First-principles data

Compound  Symmetry  Case  Functional  Remark  Surface energy γ [J/m²]  lab value
B20 nickel monosilicide (001) surface  P213, #198  film 6.7 angstroms in thickness  PBEsol  -  1.1  -
HInO2  Pmn21  (100) surface, 8.2 Å film  MACE-MPA-0 (machine-learned potential)  -  1.2  -
Co2C  Pnnm  (100) surface, 8.6 Å film  r2SCAN  doubtful: it includes the strain energy of another functional's geometry  2.2  -
TiVSi4 (010) surface  Amm2, #38  film 6.9 angstroms in thickness  PW91  doubtful: it includes the strain energy of another functional's geometry  1.7  -
chalcopyrite magnesium silicon nitride (110) surface  I-42d, #122  film 8.2 angstroms in thickness  PET-OMAD-S (machine-learned potential)  -  2.2  -
hcp palladium (10-10) surface  P63/mmc, #194  film 7.1 angstroms in thickness  LDA  doubtful: it includes the strain energy of another functional's geometry  1.8  Pd (fcc, Fm-3m): mean surface energy 2.1 J/m²
lithium iron arsenide (100) surface  P4/nmm, #129  film 7.6 angstroms in thickness  PET-OMat-S (machine-learned potential)  -  1.1  -
InGa4As3Sb2 (010) surface  Cm, #8  film 8.4 angstroms in thickness  PBEsol  -  0.6  -
Ru2CuAl6 (100) surface  C2/m, #12  film 12.5 angstroms in thickness  PET-MAD-S 1.6 (machine-learned potential)  -  1.6  -
MnFe6 (100) surface  C2/m, #12  film 13.3 angstroms in thickness  MEAM (force field)  -  2.5  -
Hf2Ag (001) surface  I4/mmm, #139  film 5.9 angstroms in thickness  SevenNet-l3i5 (machine-learned potential)  -  2.0  -
MgHgTe2 (11-20) surface  R3m, #160  film 6.9 angstroms in thickness  LDA  doubtful: it includes the strain energy of another functional's geometry  0.3  -
Si2CGe (100) surface  Pmn21, #31  film 5.0 angstroms in thickness  PBEsol  doubtful: it includes the strain energy of another functional's geometry  1.2  -
B2 cobalt aluminide (110) surface  -  film 7.9 angstroms in thickness  MEAM (force field)  -  1.8  -
KMo3S3 (0001) surface  P63/m, #176  film 4.4 angstroms in thickness  PBE  doubtful: it includes the strain energy of another functional's geometry  1.0  -
In3As2Sb (11-20) surface  P3m1, #156  film 6.6 angstroms in thickness  MACE-MPA-0 (machine-learned potential)  -  0.4  -
Cd3STe2 (100) surface  I-4m2, #119  film 6.8 angstroms in thickness  LDA  doubtful: it includes the strain energy of another functional's geometry  0.5  -
In2AlP3  P3m1  (11-20) surface, 8.1 Å film  PBEsol  -  0.7  -
Au2AgSn  P-6m2  (11-20) surface, 4.2 Å film  PBEsol  -  0.8  -
Nb2AsP (010) surface  Imm2, #44  film 5.1 angstroms in thickness  r2SCAN  -  2.7  -
PtCuAl3 (11-20) surface  P3m1, #156  film 8.5 angstroms in thickness  PET-MAD-S 1.6 (machine-learned potential)  -  1.4  -
CoSb2O6  P42/mnm  (100) surface, 4.7 Å film  PBEsol  -  1.2  -
NaGeN (11-20) surface  P63mc, #186  film 4.7 angstroms in thickness  PET-OMat-S (machine-learned potential)  -  0.7  -
BaCo2As2  I4/mmm  (101) surface, 7.4 Å film  PBEsol  -  1.0  -
chalcopyrite-type zinc germanium phosphide (110) surface  -  film 9.7 angstroms in thickness  r2SCAN+D3(BJ)  doubtful: it includes the strain energy of another functional's geometry  1.0  -
rock-salt LaSb  Fm-3m  (001) surface, 9.7 Å film  PBEsol  -  0.6  -
Lu  P63/mmc  (11-20) surface, 10.4 Å film  PBEsol  -  1.3  -
TiSiC2  P63mc  (11-20) surface, 8.0 Å film  PBE  -  1.8  -
vacancy-ordered double perovskite Rb2WCl6 (111) surface  Fm-3m, #225  film 17.0 angstroms in thickness  r2SCAN+rVV10  doubtful: it includes the strain energy of another functional's geometry  0.2  -
Al2PAs  R3m  (11-20) surface, 9.9 Å film  rSCAN  doubtful: it includes the strain energy of another functional's geometry  0.9  -
wolframite-type scandium tantalate (010) surface  -  film 11.3 angstroms in thickness  PBEsol  -  0.9  -
Au2O3  Fdd2  (010) surface, 6.4 Å film  PBE  doubtful: it includes the strain energy of another functional's geometry  1.1  -